First-principles data

A Ga atom (bonded to 5 O; 3.14 Å from the defect) at an O vacancy holding one H (charge -1; as H on metal; the missing O was bonded to 1 In, 1 Ga and 2 Zn; nearest metals Zn at 1.7 Å, Ga at 2.0 Å, Zn at 2.3 Å, In at 2.5 Å and Zn at 3.2 Å) in amorphous InGaZnO$_{4}$ with a low mass density of 4.75 g cm⁻³ was studied in HSE06 on r²SCAN geometries (remark: such values missed their lab check; a learned potential made the glass; it may ionize in a larger cell; metals trap two of the electrons, and in HSE06 such forms are almost never as stable as charge +1; the sign means little, as η is near 1), where its quadrupole coupling C_Q of ⁷¹Ga equals -13.2 MHz.